{"compound": "Cs4Au3NH2", "space_group": "Amm2", "method": "r2SCAN+rVV10", "volume [Å³ per atom]": 28}